Simulation summary

According to r2SCAN+rVV10, a-Ge48Te29Se23 (remark: a learned potential made the glass) has a harmonic specific heat at 100 K of 0.209 J/(g K), a harmonic specific heat at 150 K of 0.241 J/(g K), a harmonic specific heat at 200 K of 0.255 J/(g K), a harmonic specific heat at 250 K of 0.263 J/(g K), a harmonic specific heat at 300 K of 0.267 J/(g K) and a harmonic specific heat at 400 K of 0.271 J/(g K).

According to r2SCAN+rVV10, amorphous B48C37H15 at 2.484 g/cm³ (remark: a learned potential made the glass; the glass is under strong stress; this method failed its lab check; its conductivities tend to be low) has an Allen–Feldman thermal conductivity κAF at T = 100 K of 0.459 W m-1 K-1, an Allen–Feldman thermal conductivity κAF at T = 150 K of 0.828 W m-1 K-1, an Allen–Feldman thermal conductivity κAF at T = 200 K of 1.17 W m-1 K-1, an Allen–Feldman thermal conductivity κAF at T = 250 K of 1.45 W m-1 K-1, an Allen–Feldman thermal conductivity κAF at T = 400 K of 2.00 W m-1 K-1 and an Allen–Feldman thermal conductivity κAF at T = 500 K of 2.20 W m-1 K-1.

According to r2SCAN+rVV10, amorphous Ta64Si30Te6 oxide (remark: a learned potential made the glass) has a harmonic specific heat at 100 K of 0.144 J/(g K), a harmonic specific heat at 150 K of 0.212 J/(g K), a harmonic specific heat at 200 K of 0.266 J/(g K), a harmonic specific heat at 250 K of 0.308 J/(g K), a harmonic specific heat at 300 K of 0.342 J/(g K) and a harmonic specific heat at 400 K of 0.388 J/(g K).

At the hybrid DFT (HSE06) level, a substitutional antimony impurity at the aluminum site in a-Al28.57Mg14.29O57.14 (at.%) (remark: this method failed its lab check; a learned potential made the glass; often metastable) shows a σ of ε(0/-1) − E_VBM over sites of 0.43 eV.

At the DFT (r2SCAN) level, a-La0.82Al0.18O1.054N0.297 (remark: a learned potential made the glass) shows a DC dielectric constant of 26.542.

According to r2SCAN+rVV10, a-(HfO2)0.545(ZrO2)0.318(Al2O3)0.136 (remark: a learned potential made the glass) has a mass density ρm of 7.085 g/cc, a modulus of elasticity in tension of 145.166 GPa, a cation coordination number (mean) of 6.062, an average nearest-neighbor bond length of 2.061 angstrom and an energy of formation of -3.596 eV per atom.

At the r2SCAN+rVV10 level, a-(ZrO2)0.788(Ta2O5)0.212 (remark: a learned potential made the glass) shows a harmonic specific heat at 500 K of 0.447 J/(g K) and a harmonic specific heat at 600 K of 0.463 J/(g K).

At the r2SCAN with HSE06's shift level, a-Ga11Ge19Te58Se12 (remark: a learned potential made the glass; this method failed a lab check: Tauc gap, between like materials) shows a calculated Tauc bandgap Eg of 0.759 eV.

According to hybrid DFT (HSE06), interstitial Ag in amorphous Ga2O3 (remark: this method missed its lab check; a learned potential made the glass; often inside a band) has a standard deviation over sites of the vertical charge transition level above the VBM, charge +1 to +2 of 0.06 eV.

According to r2SCAN+rVV10, a-(Ta2O5)0.429(ZrO2)0.457(SiO2)0.114 (remark: a learned potential made the glass; this method failed its lab check; its conductivities tend to be low) has an Allen–Feldman thermal conductivity κAF at T = 600 K of 0.856 W m-1 K-1.

At the r2SCAN+rVV10 level, a-(Al2O3)0.573(SiO2)0.291(La2O3)0.137 (remark: a learned potential made the glass) shows a harmonic specific heat at 100 K of 0.210 J/(g K), a harmonic specific heat at 150 K of 0.338 J/(g K), a harmonic specific heat at 200 K of 0.447 J/(g K), a harmonic specific heat at 250 K of 0.535 J/(g K), a harmonic specific heat at 300 K of 0.606 J/(g K) and a harmonic specific heat at 400 K of 0.704 J/(g K).

At the r2SCAN+rVV10 level, a-As29S71 (remark: a learned potential made the glass) shows a mean Z*_As of 1.85 e and a mean Z*_S of -0.75 e.